DFT results

Crystal, Symmetry, Theory, Result
CaGaSi, "P-6m2, No. 187", r2SCAN meta-GGA, unscreened plasma energy of the conduction electrons 4.50 eV; minimum unscreened ħω_p over polarizations 3.55 eV; lowest-energy plasmon 13.70 eV; onset of interband transitions 0.83 eV; solar absorptance at zero transmittance 54 %; visible transmittance T_vis at a film thickness of 10 nm 43 %
CaPd₂P₂, "P4/nmm, No. 129", r2SCAN meta-GGA, unscreened plasma energy of the conduction electrons 4.14 eV; minimum unscreened ħω_p over polarizations 3.09 eV; lowest-energy plasmon 17.25 eV; plasmonic figure of merit −ε′/ε″ at 633 nm 0.87; solar absorptance at zero transmittance 39 %; visible transmittance T_vis at a film thickness of 10 nm 45 %
Ca₂CuAl₃, "P6₃/mmc, No. 194", r2SCAN meta-GGA, unscreened plasma energy of the conduction electrons 3.64 eV; minimum unscreened ħω_p over polarizations 3.07 eV; lowest-energy plasmon 13.17 eV; solar absorptance at zero transmittance 36 %; visible transmittance T_vis at a film thickness of 10 nm 22 %; spectral extent of optical hyperbolicity 0.00 eV
YbZrAs2, R-3m, r2SCAN meta-GGA, unscreened plasma energy of the conduction electrons 2.18 eV; lowest-energy plasmon 17.57 eV; solar absorptance at zero transmittance 56 %; visible transmittance T_vis at a film thickness of 10 nm 34 %; spectral extent of optical hyperbolicity 0.00 eV; mean imaginary dielectric constant ε₂ due to interband transitions at wavelengths of 800 to 2500 nm 23